We ran r²SCAN on the (20-1) surface of Ca8PbZn7O16 (Cm) and found that its surface energy is 0.84 J/m².
When a (0001)-oriented Pt9Ag17Ge surface (R3m) is calculated with r²SCAN, the surface energy is 0.99 J/m².
When a (110)-oriented AgZn2InPo4 surface (I-42m) is calculated with r²SCAN, the surface energy is 0.24 J/m².
We ran r²SCAN on a (010)-oriented YMnB surface (Cmcm) and found that its surface energy is 0.99 J/m².